formula, system, functional, m_Hirshfeld(Ta) [μB], total magnetization [μB]
"one Ta atom on free-standing monolayer 1H-TaS2 with two S vacancies, one in each face and as close as they can be", where it lands, rev-vdW-DF2, 0.00, 0